Calculated properties

Crystal; Case; Functional; Remark; Result
a free-standing (010) film of 3 cation layers cut from polar orthorhombic (Pca21) HfO2; polar axis c, bare; r²SCAN+rVV10; "not checked against measurements; it may have no barrier to the lower form; only metastable"; "⟨dM–O⟩ for μ_2-O at the lower-E_vac surface 1.97 Å; average net charge from Bader partitioning for oxygen bonded to 2 cations at the surface with the lower vacuum energy level -1.22 e; ⟨dM–O⟩ for μ_4-O at the lower-E_vac surface 2.21 Å; average net charge from Bader partitioning for oxygen bonded to 4 cations at the surface with the lower vacuum energy level -1.37 e"
isolated slab with 5 metal-atom layers built from bulk P21/c Hf0.5Zr0.5O2 in the (-111) orientation; Hf and Zr ordered on alternate planes, bare 1×2 slab; r²SCAN+rVV10; not checked against measurements; "average surface M–O_2c bond length 1.98 Å; mean Bader charge of 2-coordinate oxygen at the surface -1.21 e; average surface M–O_3c bond length 2.14 Å; mean Bader charge of 3-coordinate oxygen at the surface -1.33 e; average surface M–O_4c bond length 2.19 Å; mean Bader charge of 4-coordinate oxygen at the surface -1.36 e"